Calculated properties

## WVB₄ [Pmmm, no. 47]
r2SCAN-L results
remark: doubtful: it includes the strain energy of another functional's geometry
enthalpy of mixing ΔH_mix from the P6/mmm end members VB₂ and WB₂: -4.462 meV per atom